Calculated properties

compound & space group & method & result \\
\hline
Rb₃PaNp₂Se₆ & No. 12 & r²SCAN+rVV10 & number of 4p electrons per rubidium atom in filled states 6.0; occupied Rb 4p band centre relative to EF -12.73 eV; number of 6d electrons per protactinium atom in filled states 2.3; number of 5f electrons per protactinium atom in filled states 1.9; occupied Pa 5f band centre relative to EF -1.17 eV; number of 6d electrons per neptunium atom in filled states 2.0 \\
NiPdTe₆ & No. 148 & r²SCAN+rVV10 & number of 3d electrons per nickel atom in filled states 8.8; occupied Ni 3d band centre relative to EF -2.65 eV; number of 4d electrons per palladium atom in filled states 9.1; occupied Pd 4d band centre relative to EF -3.93 eV; number of 5s electrons per tellurium atom in filled states 1.9; occupied Te 5s band centre relative to EF -11.68 eV \\
SrMn(PO₄)₂ & No. 147 & r²SCAN+U & number of 3d electrons per manganese atom in filled states 4.7; band center ε_3d − E_VBM of occupied Mn states -4.22 eV; number of 3p electrons per phosphorus atom in filled states 1.0; band center ε_3p − E_VBM of occupied P states -4.97 eV; number of 2p electrons per oxygen atom in filled states 5.0; band center ε_2p − E_VBM of occupied O states -2.76 eV \\
C₇H₁₆F₃NO₃S & No. 2 & r²SCAN+rVV10 & number of 2p electrons per nitrogen atom in filled states 3.7; band center ε_2p − E_VBM of occupied N states -6.15 eV; number of 3p electrons per sulfur atom in filled states 1.4; band center ε_3p − E_VBM of occupied S states -5.62 eV; number of 2p electrons per fluorine atom in filled states 5.1; band center ε_2p − E_VBM of occupied F states -5.44 eV \\
Ba₄Te₂SeS & No. 10 & r²SCAN+rVV10 & number of 5p electrons per barium atom in filled states 6.0; band center ε_5p − E_VBM of occupied Ba states -12.39 eV; number of 5s electrons per tellurium atom in filled states 1.8; band center ε_5s − E_VBM of occupied Te states -9.16 eV; number of 5p electrons per tellurium atom in filled states 5.4; band center ε_5p − E_VBM of occupied Te states -0.85 eV \\
Cd3TeSe2 & Fdd2 & r²SCAN+rVV10 & number of 4d electrons per cadmium atom in filled states 10; band center ε_4d − E_VBM of occupied Cd states -8.06 eV; number of 5s electrons per tellurium atom in filled states 1.9; band center ε_5s − E_VBM of occupied Te states -10.58 eV; number of 5p electrons per tellurium atom in filled states 5.1; band center ε_5p − E_VBM of occupied Te states -1.74 eV \\
C₁₈H₁₅NO₂ & No. 2 & r²SCAN+rVV10 & number of 2p electrons per carbon atom in filled states 2.8; band center ε_2p − E_VBM of occupied C states -4.49 eV; number of 1s electrons per hydrogen atom in filled states 0.7; band center ε_1s − E_VBM of occupied H states -5.09 eV; number of 2p electrons per oxygen atom in filled states 4.6; band center ε_2p − E_VBM of occupied O states -3.03 eV \\
K₃La₃CeS₈ & No. 166 & r²SCAN+rVV10 & number of 4f electrons per cerium atom in filled states 1.0; band center ε_4f − E_VBM of occupied Ce states -0.30 eV; number of 3p electrons per sulfur atom in filled states 4.8; band center ε_3p − E_VBM of occupied S states -0.92 eV \\
La₂Zn₃In₂ & No. 12 & r²SCAN & number of 5d electrons per lanthanum atom in filled states 2.4; occupied La 5d band centre relative to EF -1.76 eV; number of 4f electrons per lanthanum atom in filled states 0.1; occupied La 4f band centre relative to EF -1.16 eV; number of 3d electrons per zinc atom in filled states 9.9; occupied Zn 3d band centre relative to EF -7.28 eV \\
InAl₂As₃ & No. 9 & r²SCAN+rVV10 & number of 5s electrons per indium atom in filled states 1.0; band center ε_5s − E_VBM of occupied In states -5.63 eV; number of 5p electrons per indium atom in filled states 1.7; number of 3p electrons per aluminum atom in filled states 1.7; number of 4s electrons per arsenic atom in filled states 1.4; band center ε_4s − E_VBM of occupied As states -10.69 eV \\
Mg₇Zn₃ & No. 186 & r²SCAN & number of 3d electrons per zinc atom in filled states 10; occupied Zn 3d band centre relative to EF -7.60 eV \\
Ba2PdH2S10O34 & P-1 & r²SCAN & number of 3p electrons per sulfur atom in filled states 1.2; band center ε_3p − E_VBM of occupied S states -6.88 eV; number of 2p electrons per oxygen atom in filled states 4.7; band center ε_2p − E_VBM of occupied O states -3.88 eV \\
Sr₃Ga₂Ge₂ & No. 71 & r²SCAN & number of 4p electrons per germanium atom in filled states 3.7; occupied Ge 4p band centre relative to EF -2.10 eV \\
Y₁₂Co₆Sn & No. 204 & r²SCAN & number of 5p electrons per tin atom in filled states 3.3; occupied Sn 5p band centre relative to EF -2.07 eV \\
MgTi₂MnIr₂Al₂ & No. 115 & r²SCAN & number of 3p electrons per aluminum atom in filled states 2.8; occupied Al 3p band centre relative to EF -3.61 eV \\
C₁₃H₁₄Cl₂F₆N₃P & No. 2 & r²SCAN+rVV10 & number of 2p electrons per nitrogen atom in filled states 3.2; band center ε_2p − E_VBM of occupied N states -4.92 eV; number of 3p electrons per chlorine atom in filled states 5.1; band center ε_3p − E_VBM of occupied Cl states -2.97 eV; number of 2p electrons per fluorine atom in filled states 5.6; band center ε_2p − E_VBM of occupied F states -4.64 eV \\